Simulation summary

formula & symmetry & theory & bulk modulus [GPa] \\
\hline
Na2ZnGeO4 & Pc & r2SCAN+rVV10 & 79 \\
Pd3HgPbSe2 & R-3m & DFT (r2SCAN) & 70 \\
Bi7Ge8NbTe20 & #8 & r2SCAN+rVV10 & 31 \\
Cs2ZnSnTe4 & #121 & DFT (r2SCAN) & 17 \\
ZrTa3N6 & #11 & DFT-PBEsol & 298 \\
Sm3Ga4 & #71 & DFT (r2SCAN) & 72 \\
NaLiTiF6 & P-31c & DFT (r2SCAN) & 38 \\
Bi2ZnO5 & #61 & DFT (r2SCAN) & 107 \\
NiTaO4 & #13 & DFT (r2SCAN) & 204 \\
Ti6In2O & C2/m & DFT (r2SCAN) & 118 \\
Y4TeSe3 & #194 & DFT (r2SCAN) & 78 \\
LaAu5Cd & I-4m2 & DFT (r2SCAN) & 112 \\
Ba3SrSb2O9 & #2 & DFT (r2SCAN) & 94 \\
Pd15PtSn4 & #123 & DFT (r2SCAN) & 174 \\
Na2CdGe2Se6 & #9 & DFT (r2SCAN) & 23 \\
Y6GaS5 & #12 & r2SCAN+rVV10 & 90 \\